{"compound": "body-centered cubic Ru", "method": "PET-OMAD-S (machine-learned potential)", "energy with respect to the hexagonal close-packed structure [meV atom⁻¹]": 650.8}